DFT results

r²SCAN run on Mn2Co3Ge in Cmmm finished: volume dependence of the magnetic moment, ∂ln m/∂ln V = 0.74, bulk modulus −V(∂P/∂V) = 178 GPa
r2SCAN+U+rVV10 run on MnRb₃Cl₇ in P4/mbm finished: in-plane (ab) electron effective mass = 43 m0, me* along c = 1.1 m0